| Compound | Case | Functional | Remark | Quadrupole coupling eQVzz/h of ⁶¹Ni [MHz] |
|---|---|---|---|---|
| rutile GeO2 | Ni_Ge center, charge -1, spin 1/2, about D2h symmetry, nucleus: Ni with 6 O at 1.88 to 2.00 Å, part of the defect and with the most spin | r2SCAN on HSE06 geometries | not checked against measurements | -51.6 |